{"formula": "alpha-MoB2", "sg": "P6/mmm", "xc": "PBEsol", "DOS within ~0.4 eV of EF [states/eV per atom]": 0.493}
{"formula": "Ta4C2SiGe", "sg": "P-6m2", "case": "neutral Ge-on-Si antisite, 32-atom cell", "xc": "r²SCAN", "DOS within ~0.4 eV of EF [states/eV per atom]": 0.316}
{"formula": "Al2 Cu1 Mo4 Nb1", "sg": "Pm, monoclinic", "xc": "HSE12+SOC", "DOS within ~0.4 eV of EF [states/eV per atom]": 0.344}
{"formula": "ordered CaAuAs₀.₅Sb₀.₅", "sg": "P3m1, trigonal", "case": "neutral vacant Sb site, calculated in a cell of 24 atoms", "xc": "HSE06", "DOS within ~0.4 eV of EF [states/eV per atom]": 0.079}
{"formula": "Eu1 Ga4", "sg": "I4/mmm, tetragonal", "case": "neutral Ga interstitial, calculated in a cell of 25 atoms", "xc": "PBEsol", "remark": "doubtful", "DOS within ~0.4 eV of EF [states/eV per atom]": 0.811}
{"formula": "K2Mo3As3", "sg": "P-6m2", "case": "W substituting for Mo (site 2 of 2), 1 in 12", "xc": "PBEsol", "DOS within ~0.4 eV of EF [states/eV per atom]": 0.529}
{"formula": "Bi1 C2 Sc4 Zn1", "sg": "P6̄m2, hexagonal", "case": "Lu incorporated on the Sc sublattice (site 2 of 2), 1/16 substitution", "xc": "r²SCAN", "DOS within ~0.4 eV of EF [states/eV per atom]": 0.507}
{"formula": "Fe3Si", "sg": "Fm-3m", "case": "V substituting for Fe (next to 8 Fe), 1 in 24", "xc": "r²SCAN", "remark": "doubtful", "DOS within ~0.4 eV of EF [states/eV per atom]": 0.731, "spin polarisation near the Fermi level [%]": -37.29, "net μ_spin per cell [μ_B]": 47, "largest atomic spin magnetic moment [μ_B]": 2.667}